Computed values

SiO2/Si(111) (model 2), Si dangling bond (backed by three Si, a centre of the Pb family) near the interface, 1.1 Å on the silicon side of interface no. 2; HISS (remark: one site in one model; the same calculation in HSE06 failed its lab check); transition level above valence band of Si (+1/0): 0.23 eV; transition level above valence band of Si (0/-1): 1.33 eV
O vacancy near the Al2O3-on-Si(001) interface after H addition to the defect, 0.2 Å into the amorphous Al2O3 from interface 1, the upper (001) face of Si against Al2O3; DFT (r2SCAN) (remark: one site in one model; a metastable level in HSE06; its depth differs with its charge; the same calculation in HSE06 missed its lab check); transition level above valence band of Si (0/-1): 0.47 eV
near-interface N-Si2 dangling bond in the Si3N4/Si(001) system, in the amorphous Si3N4, 0.6 Å away from interface 2; TASK (remark: one site in one model; one charge is only metastable; the glass itself may hold the carrier; the same calculation in HSE06 missed its lab check); transition level above valence band of Si (+1/-1): -0.88 eV
an O vacancy near the interface of HfO2/SiO2 on Si(001), 1.3 Å into the amorphous SiO2 from interface 4, the lower (001) face of Si against SiO2, at a site bonded to 2 Si; DFT (r2SCAN) (remark: one site in one model; one charge is only metastable; the same calculation in HSE06 missed its lab check); transition level above valence band of Si (+2/+1): -0.07 eV; transition level above valence band of Si (+2/0): -0.69 eV; transition level above valence band of Si (+1/0): -1.30 eV
Si dangling bond (backed by two Si and one O) with P in place of the Si near the interface of HfO2 on Si(001), 0.6 Å deep in Si, interface 2, bottom Si(001)/HfO2 interface; TASK (remark: one site in one model; one charge is only metastable; the same calculation in HSE06 missed its lab check); transition level above valence band of Si (+1/0): -0.70 eV
H interstitial near the Si(001) interface with Si4O5N2, interface 2, 0.4 Å deep in Si, 1 bonded Si neighbours when charged +1, 1 when charged -1; TASK (remark: one site in one model; the same calculation in HSE06 missed its lab check); transition level above valence band of Si (+1/0): 0.28 eV; transition level above valence band of Si (0/-1): 0.91 eV
interstitial H near the interface of pseudomorphic Si0.75Ge0.25 on Si(001), 8.3 Å into the Si0.75Ge0.25 from interface 1, bonded to 2 Si at charge +1, bonded to 1 Si at charge -1; hybrid DFT (HSE06) (remark: one site in one model; a metastable level; this method missed its lab check); transition level above valence band of Si (0/-1): 0.48 eV; transition level below conduction band of Si (0/-1): 0.65 eV